DFT results

Q: What does r2SCAN+rVV10//rev-vdW-DF2 give for Ir(acac)* → Ir(CH$_3$C(O)CHC(CH$_2$)O)* + H* at the Ir(100) surface (acac: acetylacetonate) (remark: this method puts whole depositions too far uphill)?
A: The reaction energy (each species adsorbed separately) is -0.65 eV.

Task: estimate the rev-vdW-DF2 result for the reaction H2* → 2 H* on Ru(0001) precovered with 1.9 Me-amd per nm² (1.59 nm² cell, Me-amd: N,N'-dimethylacetamidinate) (remark: not checked against measurements).
Answer: reaction energy (each species adsorbed separately) -0.58 eV

Task: estimate the RPBE//rev-vdW-DF2 result for the reaction Ni(CH2CHCH2)(Cp)* → Ni(CH2CHCH)(Cp)* + H* on Al-terminated NiAl(100) (remark: this method puts whole depositions too far uphill).
Answer: reaction energy (each species adsorbed separately) -0.36 eV

Task: estimate the RPBE//rev-vdW-DF2 result for the reaction HCOOH* → CHOH* + O* on Rh(111) precovered with 9.9 F per nm² (1.01 nm² cell) (remark: not checked against measurements).
Answer: reaction energy (each species adsorbed separately) 1.27 eV

Task: estimate the rev-vdW-DF2 result for the reaction HCHO* → CH2* + O* on Mo(110) precovered with 3.6 PF3 per nm² (1.12 nm² cell) (remark: not checked against measurements).
Answer: reaction energy (each species adsorbed separately) -1.56 eV

Q: What does r2SCAN+rVV10//rev-vdW-DF2 give for CH$_3$CH(CH$_2$)CH$_3$(ads) → CH$_3$C(CH$_2$)CH$_3$(ads) + H(ads) on RuAl(110) with mixed Al/Ru termination (remark: not checked against measurements; the slab's lower magnetic state isn't used)?
A: The reaction energy (each species adsorbed separately) is -0.46 eV.

Task: estimate the r2SCAN+rVV10 result for the reaction Ga-O-H* + SiH(NMe2)3 → Ga-O-SiH(NMe2)2* + HNMe2 (next cycle's ligand exchange; following O-H* + GaMe3 → O-GaMe2* + CH4 and then O-GaMe2* + H2O → O-GaMe(OH)* + CH4 and then O-GaMe(OH)* + H2O → O-Ga(OH)2* + CH4; the grafted Ga is bonded to one O and one OH of the surface) on α-cristobalite SiO$_2$(101) at a hydroxyl coverage of 4.9 nm⁻² (one OH per silanol Si) (lateral cell size 1.63 nm²) (remark: not checked against measurements; the by-product is still bonded; the starting surface has a lower form).
Answer: reaction energy (from the separated reactants to the adsorbed products, before desorption) -0.97 eV

Q: What does RPBE//r2SCAN+rVV10 give for the etch step (*Si)(*SiH)2SiI + I2(g) → (*SiH)2SiI2 + *SiI (I2 breaking the Si-Si back bond) on Si(110) surface with each topmost Si atom bonded to one H atom (1.25 nm² slab model) (remark: not checked against measurements; a ligand bridges two atoms, which the equation doesn't show; other bonds change too)?
A: The reaction energy (from the separated reactants to the product) is 1.34 eV.